DFT results

We ran r2SCAN+rVV10 on one Sn atom on a free-standing 1H-MoS2 monolayer with a top-bottom S vacancy pair at the closest possible separation (where it lands) and found that its q_Bader(Sn) is 0.51 e, its m_Hirshfeld(Sn) is 0.28 μ_B, its total magnetic moment is 2 μ_B and its minimum Sn–Mo separation is 2.96 Å.